We ran r²SCAN+rVV10 shifted to the HSE06 gap on MnTe2S6 in C2/m and found that its refractive index n for 589 nm light polarised at 8° to the c axis is 3.30, its b-axis refractive index at 589 nm is 4.01 and its refractive index (589 nm, nearly ⊥ bc plane) is 3.92.
We ran r²SCAN shifted to the HSE06 gap on K4La3InO8 in R-3m and found that its ordinary refractive index at 589 nm is 1.93 and its refractive index n_c at 589 nm is 1.83.
We ran r²SCAN shifted to the HSE06 gap on AgIn(SO4)2 in C2/m and found that its b-axis refractive index at 589 nm is 1.67, its refractive index at 589 nm for light polarized at 29° to a is 1.67 and its refractive index n for 589 nm light polarised at 29° to the c axis is 1.70.
When PuRhPbO6 in P-31c is calculated with r²SCAN shifted to the HSE06 gap, the ordinary refractive index at 589 nm is 3.22 and the refractive index n_c at 589 nm is 2.88.
We ran r²SCAN shifted to the HSE06 gap on ZrMnSr2S5 in Cmc21 and found that its index of refraction along a at a wavelength of 589 nm is 2.78, its b-axis refractive index at 589 nm is 2.79 and its refractive index n_c at 589 nm is 2.59.
We ran r²SCAN shifted to the HSE06 gap on IrBaF6 in R-3 and found that its ordinary refractive index at 589 nm is 1.74 and its refractive index n_c at 589 nm is 1.77.
When PuInO4 in Cmmm is calculated with r²SCAN shifted to the HSE06 gap, the index of refraction along a at a wavelength of 589 nm is 2.39, the b-axis refractive index at 589 nm is 2.07 and the refractive index n_c at 589 nm is 2.53.
When TcNa3Br7 in Cm is calculated with r²SCAN+rVV10 shifted to the HSE06 gap, the refractive index n for 589 nm light polarised at 16° to the c axis is 2.18, the b-axis refractive index at 589 nm is 2.26 and the refractive index at 589 nm for light polarized at 31° to a is 2.41.
We ran r²SCAN+U+rVV10 shifted to the HSE06 gap on Mn2Sb3O5I3 in P-1 and found that its refractive index n for 589 nm light polarised at 42° to the c axis is 2.26, its refractive index for 589 nm light polarised at an angle of 48° to the b-axis is 2.40 and its refractive index (589 nm, nearly ⊥ bc plane) is 2.52.
When Bi2PtNaCs in Cmcm is calculated with r²SCAN shifted to the HSE06 gap+SOC, the index of refraction along a at a wavelength of 589 nm is 2.94, the b-axis refractive index at 589 nm is 3.43 and the refractive index n_c at 589 nm is 3.13.
We ran r²SCAN+rVV10 shifted to the HSE06 gap on PuLiNaBr6 in P-31c and found that its ordinary refractive index at 589 nm is 2.11 and its refractive index n_c at 589 nm is 2.29.
We ran r²SCAN shifted to the HSE06 gap on Li3NbO4 in I4/mmm and found that its ordinary refractive index at 589 nm is 2.07 and its refractive index n_c at 589 nm is 2.30.
We ran r²SCAN+rVV10 shifted to the HSE06 gap on C18H24CdN10O6 in P-1 and found that its refractive index for 589 nm light polarised at an angle of 36° to the b-axis is 1.63, its refractive index n for 589 nm light polarised at 22° to the c axis is 1.71 and its refractive index at 589 nm for light polarized at 21° to a is 1.83.
When La2ZnSe4 in P21/m is calculated with r²SCAN+rVV10 shifted to the HSE06 gap, the b-axis refractive index at 589 nm is 3.01, the refractive index along a* (λ = 589 nm) is 3.08 and the refractive index n_c at 589 nm is 3.13.
We ran r²SCAN+rVV10 shifted to the HSE06 gap on C2H3N3OS in P-1 and found that its refractive index at 589 nm for light polarized at 23° to a is 1.54, its refractive index for 589 nm light polarised at an angle of 37° to the b-axis is 2.02 and its refractive index n for 589 nm light polarised at 32° to the c axis is 2.02.
We ran r²SCAN shifted to the HSE06 gap on PtBaF6 in R-3m and found that its ordinary refractive index at 589 nm is 1.66 and its refractive index n_c at 589 nm is 1.71.
When ZrAgLi2F8 in I-4 is calculated with r²SCAN shifted to the HSE06 gap, the ordinary refractive index at 589 nm is 1.71 and the refractive index n_c at 589 nm is 1.69.
We ran r²SCAN+rVV10 shifted to the HSE06 gap on K2PbThTe4 in P2/m and found that its refractive index along c* at a wavelength of 589 nm is 2.77, its b-axis refractive index at 589 nm is 3.28 and its index of refraction along a at a wavelength of 589 nm is 3.31.
When MoCsP2O7 in P21/c is calculated with r²SCAN+U shifted to the HSE06 gap, the refractive index at 589 nm for light polarized at 31° to a is 1.73, the refractive index n for 589 nm light polarised at 45° to the c axis is 1.75 and the b-axis refractive index at 589 nm is 1.75.
We ran r²SCAN shifted to the HSE06 gap on IrNa2H5 in Pnma and found that its index of refraction along a at a wavelength of 589 nm is 2.08, its b-axis refractive index at 589 nm is 2.09 and its refractive index n_c at 589 nm is 2.03.
When KC3O4N5 in P21/c is calculated with r²SCAN shifted to the HSE06 gap, the refractive index n for 589 nm light polarised at 29° to the c axis is 1.93, the b-axis refractive index at 589 nm is 2.17 and the refractive index at 589 nm for light polarized at 37° to a is 2.42.
We ran r²SCAN+rVV10 shifted to the HSE06 gap on UHBr6 in P-1 and found that its refractive index at 589 nm for light polarized at 25° to a is 1.96, its refractive index n for 589 nm light polarised at 26° to the c axis is 2.11 and its refractive index for 589 nm light polarised at an angle of 50° to the b-axis is 2.25.
We ran r²SCAN+U+rVV10 shifted to the HSE06 gap on FeAgBrCl3 in P1 and found that its refractive index for 589 nm light polarised at an angle of 21° to the b-axis is 2.04, its refractive index at 589 nm for light polarized at 23° to a is 2.06 and its refractive index n for 589 nm light polarised at 67° to the c axis is 2.14.
When NbFeBa2O6 in P63/mmc is calculated with r²SCAN+U shifted to the HSE06 gap, the ordinary refractive index at 589 nm is 2.24 and the refractive index n_c at 589 nm is 2.27.